crystal	symmetry	case	method	result	experimental value
Gd2Si2O7	P-1	calculated at 600 K	r2SCAN	lattice thermal conductivity (a) 1.2 W/(m K); lattice thermal conductivity (b) 1.2 W/(m K); lattice thermal conductivity (c) 1.2 W/(m K)	-
Rh2Cs3F9	P63/mmc	calculated at 300 K	r2SCAN	lattice thermal conductivity (a) 0.54 W/(m K); lattice thermal conductivity (b) 0.54 W/(m K); lattice thermal conductivity (c) 0.70 W/(m K)	-
SrTiO3	P21/m	at 300 K	r2SCAN	lattice thermal conductivity 5.2 W/(m K); isotopically pure lattice thermal conductivity 5.2 W/(m K); lattice thermal conductivity in 100 nm grains 3.6 W/(m K); lattice thermal diffusivity 2.6 mm²/s; isochoric heat capacity 1.96 MJ/(m³ K); heat capacity weighted anharmonic linewidth percent of frequency 2.4	SrTiO3 (cubic, Pm-3m): thermal conductivity 12 W/(m K)
Ba3Mn2V4O14F2	C2/m	at 600 K	r²SCAN+U	lattice thermal conductivity 1.1 W/(m K); isotopically pure lattice thermal conductivity 1.1 W/(m K); lattice thermal conductivity in 100 nm grains 1.1 W/(m K); lattice thermal diffusivity 0.43 mm²/s; isochoric heat capacity 2.61 MJ/(m³ K); heat capacity weighted anharmonic linewidth percent of frequency 7.3	-